Computed values

crystal  case  theory  remark  NQCC C_Q for ¹⁷O [MHz]
a-InGaZnO4 at a low density of 4.75 g/cm³  O atom (bonded to 1 In and 2 Ga; 3.21 Å from the defect) at interstitial H (charge +1; as a hydroxyl; nearest metals In at 2.5 Å, In at 2.6 Å, In at 2.7 Å, Zn at 2.9 Å and Ga at 3.2 Å)  LAK on r2SCAN geometries  such values missed their lab check; a learned potential made the glass  4.81